DFT results

With DFT (r2SCAN), we obtain for Y4SbAsS2 (space group P2/m) a number of 4d electrons per yttrium atom in filled states of 2.1, a number of 5s electrons per antimony atom in filled states of 1.5, a mean energy of the filled antimony 5s states measured from the Fermi level of -9.92 eV, a number of 5p electrons per antimony atom in filled states of 3.9, a mean energy of the filled antimony 5p states measured from the Fermi level of -2.89 eV and a number of 4s electrons per arsenic atom in filled states of 1.5. With DFT (r2SCAN), we obtain for LiSrRhH6 (space group F-43m) a number of 4d electrons per rhodium atom in filled states of 8.4, a DOS-weighted average of E − E_VBM over occupied Rh 4d states of -0.92 eV, a number of 1s electrons per hydrogen atom in filled states of 1.3 and a DOS-weighted average of E − E_VBM over occupied H 1s states of -1.65 eV. Calculations on C13H16N2O5 (space group P-1) with r2SCAN+rVV10 yield a number of 2p electrons per carbon atom in filled states of 2.7, a DOS-weighted average of E − E_VBM over occupied C 2p states of -4.75 eV, a number of 1s electrons per hydrogen atom in filled states of 0.7, a DOS-weighted average of E − E_VBM over occupied H 1s states of -4.98 eV, a number of 2p electrons per oxygen atom in filled states of 4.4 and a DOS-weighted average of E − E_VBM over occupied O 2p states of -3.71 eV. Calculations on BaSc2Sb2O (space group P4/mmm) with r2SCAN+rVV10 yield a number of 5p electrons per barium atom in filled states of 6.0, a mean energy of the filled barium 5p states measured from the Fermi level of -13.89 eV, a number of 3d electrons per scandium atom in filled states of 1.6, a mean energy of the filled scandium 3d states measured from the Fermi level of -2.89 eV, a number of 5s electrons per antimony atom in filled states of 1.7 and a mean energy of the filled antimony 5s states measured from the Fermi level of -9.04 eV. With DFT (r2SCAN), we obtain for Sr2PtAg (space group P4/mmm) a number of 5d electrons per platinum atom in filled states of 9.6, a mean energy of the filled platinum 5d states measured from the Fermi level of -2.72 eV, a number of 4d electrons per silver atom in filled states of 9.9 and a mean energy of the filled silver 4d states measured from the Fermi level of -5.02 eV. Calculations on BaCu2In (space group P63/mmc) with DFT (r2SCAN) yield a number of 5p electrons per barium atom in filled states of 6.0, a mean energy of the filled barium 5p states measured from the Fermi level of -14.08 eV, a number of 3d electrons per copper atom in filled states of 9.8, a mean energy of the filled copper 3d states measured from the Fermi level of -2.99 eV, a number of 5s electrons per indium atom in filled states of 1.4 and a mean energy of the filled indium 5s states measured from the Fermi level of -5.94 eV. Calculations on La2CuAu3Ge4 (space group P-4m2) with DFT (r2SCAN) yield a number of 5d electrons per lanthanum atom in filled states of 2.1, a mean energy of the filled lanthanum 5d states measured from the Fermi level of -2.73 eV, a number of 4f electrons per lanthanum atom in filled states of 0.2, a mean energy of the filled lanthanum 4f states measured from the Fermi level of -1.90 eV, a number of 3d electrons per copper atom in filled states of 9.7 and a mean energy of the filled copper 3d states measured from the Fermi level of -3.04 eV. Calculations on FrCr(CO3)2 (space group R-3) with r2SCAN+U yield a number of 3d electrons per chromium atom in filled states of 4.1, a DOS-weighted average of E − E_VBM over occupied Cr 3d states of -2.05 eV, a number of 2p electrons per carbon atom in filled states of 1.4, a DOS-weighted average of E − E_VBM over occupied C 2p states of -6.53 eV, a number of 2p electrons per oxygen atom in filled states of 4.8 and a DOS-weighted average of E − E_VBM over occupied O 2p states of -3.64 eV. Calculations on Pb2HgO2Cl2 (space group C2/m) with r2SCAN+rVV10 yield a number of 6s electrons per lead atom in filled states of 1.9, a DOS-weighted average of E − E_VBM over occupied Pb 6s states of -6.01 eV, a number of 6p electrons per lead atom in filled states of 1.0, a DOS-weighted average of E − E_VBM over occupied Pb 6p states of -2.98 eV, a number of 5d electrons per mercury atom in filled states of 9.8 and a DOS-weighted average of E − E_VBM over occupied Hg 5d states of -5.87 eV. With r2SCAN+rVV10, we obtain for KMnTe2 (space group I-4m2) a number of 5p electrons per tellurium atom in filled states of 4.9 and a mean energy of the filled tellurium 5p states measured from the Fermi level of -1.95 eV. Calculations on CaLaIrGe2 (space group C2/m) with DFT (r2SCAN) yield a number of 4s electrons per germanium atom in filled states of 1.4, a mean energy of the filled germanium 4s states measured from the Fermi level of -8.55 eV, a number of 4p electrons per germanium atom in filled states of 3.2 and a mean energy of the filled germanium 4p states measured from the Fermi level of -2.49 eV. Calculations on PtRhTe2 (space group R3m) with r2SCAN+rVV10 yield a number of 5p electrons per tellurium atom in filled states of 4.0 and a mean energy of the filled tellurium 5p states measured from the Fermi level of -3.65 eV.